| crystal | case | theory | shortest Ni-C distance [Å] | Ni-N distance [Å] |
|---|---|---|---|---|
| gaseous Ni(CO)2(NCMe)⁺ | doublet, rearranged, cation of: (acetonitrile)dicarbonylnickel | ωB97X-D3(BJ) | 1.916 | 1.942 |